wurtzite aluminum nitride (P6_3mc, #186), germanium incorporated on the aluminum sublattice complexed with beryllium incorporated on the aluminum sublattice, C1 geometry, q = +1; PBEsol at r²SCAN's lattice; mean distance from Be to 2 N neighbours (for the defect's Be): 1.714 Å